vacancy-compensated Sc-doped HfO₂ (monoclinic, P21/c) with 12.5% Sc on cation sites and 3.12% vacancies on O sites, in-plane lattice fixed to the polar phase's (001) plane at 0% biaxial strain, most stable orientation of this phase, one Hf₂₈Sc₄O₆₂ special quasirandom structure
functional: PBEsol
remark: not checked against measurements
energy relative to the polar Pca21 film: -48.4 meV per formula unit